Simulation summary

Q: What does RPBE give for an otherwise bare (001) surface of tetragonal β-Mo2N-type W2N with adsorbed H2S (not dissociated, surface concentration 0.68E14 cm-2) (remark: the clean slab may have lower forms; the surface is metastable, as it has a lower form; at best metastable, as a reacted form is lower in r2SCAN+rVV10; a bond of the surface opens)?
A: The minimum S-W distance between adsorbate S and surface W is 2.58 Å.

Task: estimate the rev-vdW-DF2 result for HexSH adsorbed on W(110), with half a layer of O in threefold hollows (2×1) (not dissociated, surface concentration 0.88E14 cm-2) (remark: at best metastable, as a reacted form is lower in r2SCAN+rVV10).
Answer: minimum S-W distance between adsorbate S and surface W 2.44 Å